Calculated properties

zinc-blende-type ZnO alloyed with Ge, with cation-site fractions of 4.17% Ge and 4.17% compensating vacancies (stress-free, one quasi-random Zn44Ge2O48 cell) was studied in r2SCAN+rVV10, where its Ge effective coordination number equals 3.9, its average bond distance of Ge to its bonded neighbors equals 1.769 Å, its Zn effective coordination number equals 3.9, its average bond distance of Zn to its bonded neighbors equals 1.962 Å, its O effective coordination number equals 3.7 and its average bond distance of O to its bonded neighbors equals 1.947 Å.